{"formula": "NpSb3S6", "sg": "P2_1/m", "case": "recoil-free γ-ray resonance absorption by antimony-121", "xc": "r2SCAN+rVV10", "mean isomer shift against InSb [mm/s]": -5.81}
{"formula": "Ba2Pt3AuSb4", "sg": "P-4m2", "case": "recoil-free γ-ray resonance absorption by antimony-121", "xc": "r2SCAN+rVV10", "mean isomer shift against InSb [mm/s]": 0.23}
{"formula": "In7AlSb8", "sg": "F-43m", "case": "121Sb Mössbauer spectrum", "xc": "r2SCAN+rVV10", "mean isomer shift against InSb [mm/s]": 0.61}
{"formula": "Sr3PtSb2", "sg": "Pnma", "case": "recoil-free γ-ray resonance absorption by antimony-121", "xc": "r2SCAN+rVV10", "mean isomer shift against InSb [mm/s]": 1.46}
{"formula": "FeSb3(PO4)6", "sg": "R3", "case": "121Sb Mössbauer spectrum", "xc": "r2SCAN meta-GGA", "mean isomer shift against InSb [mm/s]": 10.07}
{"formula": "AuSb2As", "sg": "Pmm2", "case": "recoil-free γ-ray resonance absorption by antimony-121", "xc": "r2SCAN meta-GGA", "mean isomer shift against InSb [mm/s]": -2.59}
{"formula": "SnBi3Sb4", "sg": "Amm2", "case": "recoil-free γ-ray resonance absorption by antimony-121", "xc": "r2SCAN+rVV10", "mean isomer shift against InSb [mm/s]": -1.87}
{"formula": "La2Rh4AuSb3", "sg": "P-4m2", "case": "recoil-free γ-ray resonance absorption by antimony-121", "xc": "r2SCAN meta-GGA", "mean isomer shift against InSb [mm/s]": 1.84}
{"formula": "BaSb2Se4", "sg": "P21/c", "case": "121Sb Mössbauer spectrum", "xc": "r2SCAN+rVV10", "mean isomer shift against InSb [mm/s]": -5.40}
{"formula": "Ti3VC2Sb2", "sg": "P3m1", "case": "recoil-free γ-ray resonance absorption by antimony-121", "xc": "r2SCAN meta-GGA", "mean isomer shift against InSb [mm/s]": 0.02}
{"formula": "ordered Ca4Sb2.5P0.5", "sg": "I-4", "case": "recoil-free γ-ray resonance absorption by antimony-121", "xc": "r2SCAN+rVV10", "mean isomer shift against InSb [mm/s]": 0.96}
{"formula": "ReSbO2F8", "sg": "P2_1/c", "case": "recoil-free γ-ray resonance absorption by antimony-121", "xc": "r2SCAN+rVV10", "mean isomer shift against InSb [mm/s]": 9.59}
{"formula": "La2Ni3RhSb4", "sg": "P-4m2", "case": "recoil-free γ-ray resonance absorption by antimony-121", "xc": "r2SCAN meta-GGA", "mean isomer shift against InSb [mm/s]": 1.23}
{"formula": "LaPuZn2Sb2O2", "sg": "P4mm", "case": "recoil-free γ-ray resonance absorption by antimony-121", "xc": "r2SCAN meta-GGA", "mean isomer shift against InSb [mm/s]": 0.80}
{"formula": "KBaInSb2", "sg": "C2/m", "case": "recoil-free γ-ray resonance absorption by antimony-121", "xc": "r2SCAN+rVV10", "mean isomer shift against InSb [mm/s]": 0.48}
{"formula": "SrCoSb2", "sg": "P21/m", "case": "121Sb Mössbauer spectrum", "xc": "r2SCAN+rVV10", "mean isomer shift against InSb [mm/s]": 0.01}
{"formula": "Ba2Pd4ZnSb3", "sg": "P-4m2", "case": "121Sb Mössbauer spectrum", "xc": "r2SCAN meta-GGA", "mean isomer shift against InSb [mm/s]": 1.03}
{"formula": "SbI5F6", "sg": "P-1", "case": "recoil-free γ-ray resonance absorption by antimony-121", "xc": "r2SCAN+rVV10", "mean isomer shift against InSb [mm/s]": 9.85}
{"formula": "Ce2PdCuSb4", "sg": "P-4m2", "case": "recoil-free γ-ray resonance absorption by antimony-121", "xc": "r2SCAN+rVV10", "mean isomer shift against InSb [mm/s]": 0.08}
{"formula": "Na2CuSb2", "sg": "C2/m", "case": "recoil-free γ-ray resonance absorption by antimony-121", "xc": "r2SCAN+rVV10", "mean isomer shift against InSb [mm/s]": 0.01}
{"formula": "Y2Rh12Sb7", "sg": "P-3", "case": "121Sb Mössbauer spectrum", "xc": "r2SCAN meta-GGA", "mean isomer shift against InSb [mm/s]": 2.63}
{"formula": "PdSb4", "sg": "P2_1/c", "case": "recoil-free γ-ray resonance absorption by antimony-121", "xc": "r2SCAN+rVV10", "mean isomer shift against InSb [mm/s]": -1.94}
{"formula": "MgCoSb", "sg": "R-3m", "case": "recoil-free γ-ray resonance absorption by antimony-121", "xc": "r2SCAN meta-GGA", "mean isomer shift against InSb [mm/s]": 2.17}
{"formula": "La2RhPd3Sb4", "sg": "P-4m2", "case": "recoil-free γ-ray resonance absorption by antimony-121", "xc": "r2SCAN meta-GGA", "mean isomer shift against InSb [mm/s]": 0.73}
{"formula": "MgSb4Se7", "sg": "C2/m", "case": "recoil-free γ-ray resonance absorption by antimony-121", "xc": "r2SCAN+rVV10", "mean isomer shift against InSb [mm/s]": -6.61}
{"formula": "Mg4Ni5Sb4", "sg": "R3m", "case": "121Sb Mössbauer spectrum", "xc": "r2SCAN meta-GGA", "mean isomer shift against InSb [mm/s]": 2.13}
{"formula": "IrPtSb4", "sg": "P2_1/c", "case": "recoil-free γ-ray resonance absorption by antimony-121", "xc": "r2SCAN meta-GGA", "mean isomer shift against InSb [mm/s]": -0.22}
{"formula": "ordered Cs0.5Rb0.5EuSb", "sg": "P4mm", "case": "recoil-free γ-ray resonance absorption by antimony-121", "xc": "r2SCAN+rVV10", "mean isomer shift against InSb [mm/s]": 1.20}
{"formula": "Y6Zn2Sb", "sg": "Immm", "case": "121Sb Mössbauer spectrum", "xc": "r2SCAN meta-GGA", "mean isomer shift against InSb [mm/s]": 1.22}
{"formula": "La4YSb5", "sg": "I4/m", "case": "recoil-free γ-ray resonance absorption by antimony-121", "xc": "r2SCAN+rVV10", "mean isomer shift against InSb [mm/s]": 1.12}
{"formula": "ordered Zr0.25Ti0.75Sb0.5P0.5", "sg": "P3m1", "case": "recoil-free γ-ray resonance absorption by antimony-121", "xc": "r2SCAN meta-GGA", "mean isomer shift against InSb [mm/s]": 0.99}
{"formula": "BaSbTe3", "sg": "P2_12_12_1", "case": "recoil-free γ-ray resonance absorption by antimony-121", "xc": "r2SCAN+rVV10", "mean isomer shift against InSb [mm/s]": -5.63}